First-principles data

With r2SCAN ΔSCF on r2SCAN+rVV10 geometries, we obtain for a surface Ru atom (bonded to 9 Ru, and to Cl of the adsorbate; 1.2 Å below the adsorbate-free surface's top heavy atom; one of 5 alike) beside reacted TiCl4 (split into Cl3Ti (on O and Ru) and Cl (on Ru)) on Ru(0001), with a quarter layer of O in hcp hollows (2×2) (coverage 0.99 per nm²) (remark: its lab check passed, but had no case like this; other products may be lower) a Ru 3d5/2 core-level binding energy (CLBE, Fermi-level reference, aligned to one measured peak) of 279.72 eV, a Ru 3d5/2 chemical shift referenced to the substrate's own Ru 3d5/2 line of -0.27 eV, an initial-state component of the Ru 3d5/2 binding energy shift with respect to the substrate line of -0.25 eV and a Ru 3d5/2 core-level shift from the substrate line (final-state part only) of -0.02 eV.